- ZrHfO4 (Pc), magnesium-silicon pair (Mg_Hf–Si_Hf), polar orthorhombic phase, Hf and Zr in alternate (001) planes, charge -1, spin 1/2, about C1 symmetry, nucleus: Zr with 7 O at 2.10 to 2.22 Å, 2.15 Å from the atom with the most spin: DFT-HSE06 (remark: this charge is never the stable one; the isotropic part lacks core polarization) axial ⁹¹Zr hyperfine coupling b (A∥ = a + 2b) -0.53 MHz
- α-quartz SiO2 (P3221), zirconium-lithium pair (Zr_Si–Li_i), charge 0, spin 1/2, about C2 symmetry, nucleus: Zr with 4 O at 1.95 to 2.08 Å, part of the defect and with the most spin: PBEsol on HSE06 geometries (remark: hardly checked against measurements for such a metal; the orbital term is left out, and may be large; the isotropic part lacks core polarization) axial ⁹¹Zr hyperfine coupling b (A∥ = a + 2b) 13.7 MHz
- ZrSiO4 (I41/amd), phosphorus-vacancy pair (P_Si–V_Si), charge 0, spin 1/2, about Cs symmetry, nucleus: Zr with 8 O at 2.11 to 2.27 Å, 4.83 Å from the atom with the most spin: r2SCAN on HSE06 geometries (remark: the isotropic part lacks core polarization; in a test radical the isotropic part was over 25% off the all-electron value) axial ⁹¹Zr hyperfine coupling b (A∥ = a + 2b) 0.02 MHz
- monoclinic ZrO2 (P21/c), cadmium substituting for zirconium, charge -1, spin 1/2, about C1 symmetry, nucleus: Zr with 7 O at 1.99 to 2.32 Å, 4.71 Å from the atom with the most spin: r2SCAN on HSE06 geometries (remark: this charge is never the stable one; the isotropic part lacks core polarization; in a test radical the isotropic part was over 25% off the all-electron value) axial ⁹¹Zr hyperfine coupling b (A∥ = a + 2b) -1.31 MHz
- 2H-AlN, zirconium-hydrogen pair (Zr_Al–H_i), charge -1, spin 1/2, about Cs symmetry, nucleus: Zr with 1 H at 1.85 Å and 5 N at 2.09 to 2.81 Å, part of the defect and with the most spin: DFT-HSE06 (remark: hardly checked against measurements for such a metal; the orbital term is left out, and may be large; the isotropic part lacks core polarization) axial ⁹¹Zr hyperfine coupling b (A∥ = a + 2b) -14.5 MHz
- monoclinic HfO2, scandium-zirconium pair (Sc_Hf–Zr_Hf), charge +1, spin 1, about C1 symmetry, nucleus: Zr with 7 O at 2.04 to 2.28 Å, part of the defect, 4.53 Å from the atom with the most spin: DFT-HSE06 (remark: the isotropic part lacks core polarization) axial ⁹¹Zr hyperfine coupling b (A∥ = a + 2b) -0.08 MHz
- cubic Y2O3, zirconium-vacancy pair (Zr_Y–V_O), charge 0, spin 1/2, on the Y site with 6 O at a mean 2.28 Å, about C1 symmetry, nucleus: Zr with 5 O at 2.08 to 2.32 Å, part of the defect and with the most spin: r2SCAN on HSE06 geometries (remark: the isotropic part lacks core polarization; in a test radical the isotropic part was over 25% off the all-electron value) axial ⁹¹Zr hyperfine coupling b (A∥ = a + 2b) -5.82 MHz
- c-In2O3, zinc-zirconium pair (Zn_In–Zr_In), charge +1, spin 1/2, on the In site with 6 O at a mean 2.19 Å and the In site with 6 O at a mean 2.19 Å, about C1 symmetry, nucleus: Zr with 6 O at 2.06 to 2.19 Å, part of the defect, 6.17 Å from the atom with the most spin: r2SCAN on HSE06 geometries (remark: the isotropic part lacks core polarization; in a test radical the isotropic part was over 25% off the all-electron value) axial ⁹¹Zr hyperfine coupling b (A∥ = a + 2b) -0.13 MHz
- corundum (Al2O3), germanium-zirconium pair (Ge_Al–Zr_Al), charge +1, spin 1/2, about C3 symmetry, nucleus: Zr with 6 O at 2.04 to 2.08 Å, part of the defect, 2.74 Å from the atom with the most spin: DFT-HSE06 (remark: this charge is never the stable one; the isotropic part lacks core polarization) axial ⁹¹Zr hyperfine coupling b (A∥ = a + 2b) -1.75 MHz